At the HSE06 level, PbAlSnBr7 (P3, no. 143) shows a computed bandgap energy of 3.3 eV.
According to r2SCAN, TiMnSi (P-62m, no. 189) (non-spin-polarized) has a mean atomic volume of 13 Å³/atom.
At the diffusion Monte Carlo on cohesion (with LDA's fixed nodes, against r2SCAN+rVV10) level, RbClO4 (Pnma) shows a ΔE_coh (DMC − DFT) of -0.24 eV per atom.
At the r2SCAN level, Lu2UO5 (Cm, no. 8) shows a formation energy from the elements of -3.7 eV per atom.
At the r2SCAN level, NaBH4S4 (Cc, no. 9) shows a net magnetization of 0.0 μB per atom.
According to r2SCAN, Co4Rh (I4/m, no. 87) has a formation energy from the elements of 0.0 eV per atom.
According to PBE, K2MgTiSe4 (Fddd) has a ρ of 2.95 g/cm3 and a cohesive energy Ec of 3.59 eV per atom.
According to PBE linear response, mean field, Mn2Co4InSb (P4/mmm, no. 123) (transition: Curie) has a mean-field Curie temperature from linear-response theory of 1051 K.
At the PBEsol+DMFT at 600 K, paramagnetic level, Mg3VO4 (P2/c, no. 13) (double counting: following, kelvin: 600) shows a DMFT gap in the paramagnetic phase of 3.6 eV, a max. long-lived local moment mz (DMFT, PM phase) of 2.9 μB and a maximum DMFT instantaneous local moment √⟨m_z²⟩ of 2.98 μB.
According to HSE06, B14Se2S3 (Cm, no. 8) has a computed bandgap energy of 3.3 eV.
According to r2SCAN+rVV10, Ba2CuNS (I4mm, no. 107) has a computed minimum vertical gap between the valence and conduction bands of 0.91 eV.
According to r2SCAN, Hf3Co4Sn (P4/mmm, no. 123) has a mean atomic volume of 16 Å³/atom.
At the r2SCAN level, ordered Ga2Se2.5S0.5 (P1, no. 1) shows a mean atomic volume of 25 Å³/atom.
At the PBE level, RbAlTe2 (I4/mcm) shows a mean atomic volume of 36 Å³/atom.
At the HSE06 level, Y(SeO3)F (P21/m, no. 11) shows a net magnetization of 0.0 μB per atom.
According to r2SCAN, Cm2RuSi3 (Fmmm) has a maximum local magnetic moment of 6.85 μB, a spontaneous magnetization of 0.00 T, a spin polarization ratio at the Fermi energy (absolute value) of 0.0 % and an energetic preference for ferromagnetism over the lowest-lying alternative ordering of -21 meV per magnetic atom.